Computed values

With r2SCAN+rVV10, we obtain for the reaction SiH2Cl* → SiHCl* + H* (decomposition of an adsorbed fragment; the group's H moves to a surface Si atom that is three or more bonds from its site, and its Si atom bonds to a surface Si atom that is two bonds from its site) at the two atoms of one dimer (Si-SiH2Cl and Si-Cl) on otherwise clean Si(001)-2x1 strained in plane by −1.5% (periodic surface cell, 2.29 nm²) a H-Si internuclear distance across the new bond in the optimized product structure of 1.49 Å and a new Si-Si bond length in the product of 2.42 Å. With r2SCAN+rVV10, we obtain for the reaction SiH2Cl* → SiHCl* + H* (decomposition of an adsorbed fragment; the group's H moves to a surface Si atom that is three or more bonds from its site, and its Si atom bonds to a surface Si atom that is two bonds from its site) at the two atoms of one dimer (Si-SiH2Cl and Ge-Cl) on otherwise clean Si(001)-2×1 (2.36 nm² cell) (remark: a bare dimer is flat rather than buckled in some state) a H-Si internuclear distance across the new bond in the optimized product structure of 1.49 Å and a new Si-Si bond length in the product of 2.42 Å. With r2SCAN+rVV10, we obtain for the reaction C11H19O2* + H2 → Hthd + H* at a full inhibitor layer of 2,2,6,6-tetramethyl-3,5-heptanedione (enol) (bound by Hthd + OH* → C11H19O2* + H2O; 1.4 per nm²) on amorphous SiO2 with 4.1 OH per nm² (1.45 nm² cell) (remark: one patch of a glass that a learned potential made; the reference surface relaxed to a lower form; the slab has a lower form) a length of the H-Si bond created by the reaction, measured in the product of 1.46 Å.